{"compound": "CaLaIrCu", "space_group": "Amm2", "method": "MACE-MPA-0 (machine-learned potential)", "Voigt–Reuss–Hill shear modulus [GPa]": 24.75, "E_VRH [GPa]": 64.80, "Hill-averaged Poisson ratio": 0.309, "speed of sound (longitudinal, polycrystalline) [km s⁻¹]": 3.436, "isotropic aggregate V_S [km s⁻¹]": 1.806, "Debye temperature (elastic) [K]": 209.1}
{"compound": "Ru2FePd5", "space_group": "I4/mmm", "method": "r2SCAN meta-GGA", "remark": "not the ground state; doubtful", "Voigt–Reuss–Hill shear modulus [GPa]": 82.02, "E_VRH [GPa]": 209.6, "C11 [GPa]": 220.1, "C12 [GPa]": 137.6, "C13 [GPa]": 116.3, "C33 [GPa]": 233.7}
{"compound": "LaInGa", "space_group": "P3m1", "method": "PET-MAD-S 1.6 (machine-learned potential)", "Voigt–Reuss–Hill shear modulus [GPa]": 34.51, "E_VRH [GPa]": 88.11, "C11 [GPa]": 122.5, "C12 [GPa]": 32.54, "C13 [GPa]": 52.57, "C33 [GPa]": 77.56}
{"compound": "Mn2FeZn", "space_group": "P4/mmm", "method": "MACE-MPA-0 (machine-learned potential)", "Voigt–Reuss–Hill shear modulus [GPa]": 51.04, "E_VRH [GPa]": 134.2, "C11 [GPa]": 232.4, "C12 [GPa]": 32.37, "C13 [GPa]": 112.9, "C33 [GPa]": 122.2}
{"compound": "Mg5S4Te", "space_group": "I-4m2", "method": "SevenNet-0 (machine-learned potential)", "Voigt–Reuss–Hill shear modulus [GPa]": 16.37, "E_VRH [GPa]": 43.84, "C11 [GPa]": 73.81, "C12 [GPa]": 24.60, "C13 [GPa]": 37.67, "C33 [GPa]": 61.08}
{"compound": "In5N4As", "space_group": "Imm2", "method": "PET-OMat-S (machine-learned potential)", "Voigt–Reuss–Hill shear modulus [GPa]": 41.13, "E_VRH [GPa]": 108.1, "Hill-averaged Poisson ratio": 0.314, "empirical Vickers hardness estimate [GPa]": 6.211, "speed of sound (longitudinal, polycrystalline) [km s⁻¹]": 4.850, "isotropic aggregate V_S [km s⁻¹]": 2.525}
{"compound": "MgCdMn4Te6", "space_group": "P3m1", "method": "DFT (PBEsol)", "remark": "not the ground state", "Voigt–Reuss–Hill shear modulus [GPa]": 11.04, "E_VRH [GPa]": 30.24, "C11 [GPa]": 56.51, "C12 [GPa]": 31.73, "C13 [GPa]": 28.24, "C33 [GPa]": 58.43}
{"compound": "Ba2HfPtO6", "space_group": "Fm-3m", "method": "DFT (PBEsol)", "Voigt–Reuss–Hill shear modulus [GPa]": 98.94, "E_VRH [GPa]": 250.7, "highest zone-center phonon frequency of the computed cell [cm-1]": 789.3, "Hill-averaged Poisson ratio": 0.267, "speed of sound (longitudinal, polycrystalline) [km s⁻¹]": 5.824, "isotropic aggregate V_S [km s⁻¹]": 3.284}
{"compound": "Al3NPAs", "space_group": "P3m1", "method": "DFT (PBEsol)", "Voigt–Reuss–Hill shear modulus [GPa]": 37.74, "E_VRH [GPa]": 99.88, "C11 [GPa]": 137.4, "C12 [GPa]": 71.30, "C13 [GPa]": 57.59, "C33 [GPa]": 207.1}
{"compound": "In3Al2NSb4", "space_group": "Imm2", "method": "SevenNet-l3i5 (machine-learned potential)", "Voigt–Reuss–Hill shear modulus [GPa]": 15.94, "E_VRH [GPa]": 42.50, "Hill-averaged Poisson ratio": 0.333, "speed of sound (longitudinal, polycrystalline) [km s⁻¹]": 3.509, "isotropic aggregate V_S [km s⁻¹]": 1.754, "Debye temperature (elastic) [K]": 191.1}
{"compound": "MgAg2PbS4", "space_group": "P-42m", "method": "PET-OMAD-S (machine-learned potential)", "Voigt–Reuss–Hill shear modulus [GPa]": 16.83, "E_VRH [GPa]": 45.83, "C11 [GPa]": 67.90, "C12 [GPa]": 48.51, "C13 [GPa]": 48.30, "C33 [GPa]": 70.35}
{"compound": "Ba3Ca4O7", "space_group": "Immm", "method": "rigid-ion Morse (force field)", "Voigt–Reuss–Hill shear modulus [GPa]": 37.41, "E_VRH [GPa]": 96.45, "Hill-averaged Poisson ratio": 0.289, "speed of sound (longitudinal, polycrystalline) [km s⁻¹]": 5.081, "isotropic aggregate V_S [km s⁻¹]": 2.767, "Debye temperature (elastic) [K]": 360.1}